Calculated properties

K3Fe2Se4 in Pnma; r2SCAN+rVV10; single-axis rms displacement u_rms (K, 0 K) 0.066 Å; single-axis rms displacement u_rms (Fe, 0 K) 0.048 Å; single-axis rms displacement u_rms (Se, 0 K) 0.048 Å
MnSn2Te4 in C2/m; r2SCAN+rVV10; single-axis rms displacement u_rms (Mn, 0 K) 0.054 Å; single-axis rms displacement u_rms (Sn, 0 K) 0.045 Å; single-axis rms displacement u_rms (Te, 0 K) 0.043 Å
ordered Mg0.75Zn0.25O in Cmmm, orthorhombic; r2SCAN; single-axis rms displacement u_rms (Mg, 0 K) 0.047 Å; single-axis rms displacement u_rms (Zn, 0 K) 0.040 Å; single-axis rms displacement u_rms (O, 0 K) 0.052 Å
Co2MnAl in Fm-3m; r2SCAN; single-axis rms displacement u_rms (Co, 0 K) 0.038 Å; single-axis rms displacement u_rms (Mn, 0 K) 0.037 Å; single-axis rms displacement u_rms (Al, 0 K) 0.046 Å
SnS in P2_12_12_1, orthorhombic; r2SCAN+rVV10; single-axis rms displacement u_rms (Sn, 0 K) 0.046 Å; single-axis rms displacement u_rms (S, 0 K) 0.057 Å
ZnTeO4 in P2/c; r2SCAN; single-axis rms displacement u_rms (Zn, 0 K) 0.043 Å; single-axis rms displacement u_rms (Te, 0 K) 0.028 Å; single-axis rms displacement u_rms (O, 0 K) 0.054 Å
CaSiP2 in P41212; r2SCAN; single-axis rms displacement u_rms (Ca, 0 K) 0.056 Å; single-axis rms displacement u_rms (Si, 0 K) 0.049 Å; single-axis rms displacement u_rms (P, 0 K) 0.052 Å
SrFeF4 in I4/mcm; r2SCAN+U; single-axis rms displacement u_rms (Sr, 0 K) 0.041 Å; single-axis rms displacement u_rms (Fe, 0 K) 0.051 Å; single-axis rms displacement u_rms (F, 0 K) 0.069 Å
Cs2KCoF6 in Immm, orthorhombic; r2SCAN+U; single-axis rms displacement u_rms (Cs, 0 K) 0.047 Å; single-axis rms displacement u_rms (K, 0 K) 0.055 Å; single-axis rms displacement u_rms (Co, 0 K) 0.042 Å; single-axis rms displacement u_rms (F, 0 K) 0.074 Å
Tl2CrO4 in C2/m, monoclinic; r2SCAN; single-axis rms displacement u_rms (Tl, 0 K) 0.048 Å; single-axis rms displacement u_rms (Cr, 0 K) 0.048 Å; single-axis rms displacement u_rms (O, 0 K) 0.077 Å
Sr2Ir(OH)8 in P2_1/c, monoclinic; r2SCAN; single-axis rms displacement u_rms (Sr, 0 K) 0.042 Å; single-axis rms displacement u_rms (Ir, 0 K) 0.030 Å; single-axis rms displacement u_rms (O, 0 K) 0.063 Å; single-axis rms displacement u_rms (H, 0 K) 0.135 Å
Cs2SiSe4 in C2/m; r2SCAN+rVV10; single-axis rms displacement u_rms (Cs, 0 K) 0.051 Å; single-axis rms displacement u_rms (Si, 0 K) 0.052 Å; single-axis rms displacement u_rms (Se, 0 K) 0.051 Å